With rev-vdW-DF2, we obtain for Na4InRh3Se8 [R-3m] (remark: doubtful: it includes the strain energy of another functional's geometry) a ΔH_mix relative to NaRhSe2 (R-3m) and NaInSe2 (R-3m) of 13.65 meV/atom. Calculations on Sn3SiO8 [P-4m2] with r2SCAN (remark: doubtful) yield a harmonic mean of the directional hole effective masses of 3.428 mₑ. Calculations on the (110) surface of Co3Si [Cmcm] (14.2 Å film) with r2SCAN yield a surface energy σ of 2.1 J m-2. Calculations on a neutral Co vacancy in Ru2CoPtAl4 [Cmmm] (32-atom cell) with PBEsol+DMFT yield a largest long-lived d-shell local moment in the paramagnetic state of 0.215 μB and a largest instantaneous d-shell magnetic moment of 1.367 μB. Calculations on Fe incorporated on the Mg sublattice (Fe_Mg) in Ba2MgRuO6 [Fm-3m] (1 in 4) with PBEsol (remark: not the ground state) yield a ΔE_sub of 2.9 eV. Calculations on In incorporated on the Ga sublattice (In_Ga) (site 3 of 3) in Ga5AlN5As [P3] (6.67% In) with PBEsol yield a photon energy at which the absorption coefficient reaches 10 μm⁻¹ of 2.984 eV, a R at 589 nm of 24.30 %, an optical constant n at 589 nm of 2.938, an absorption index k at 589 nm of 0.130, an optical constant n at 193 nm of 2.388 and an absorption index k at 193 nm of 1.781. Calculations on Au7Zn2Ga2(010) surface [Imm2] (18.5 Å film) with PBEsol yield an electron work function of 4.7 eV. Calculations on Ru2Co(11-20) surface [P-6m2] (6.6 Å film) with r2SCAN+rVV10 yield an electron work function of 4.5 eV.